First-principles data

CuAsSe2 [Pnma], sheet, 1 layer by rVV10 => energy of cleavage 0.6 J/m2
Ba3MnN3 [P63/m, #176], (0001) facet, 13.6 Å film by BLYP => magnetic moment 0.1 μB/atom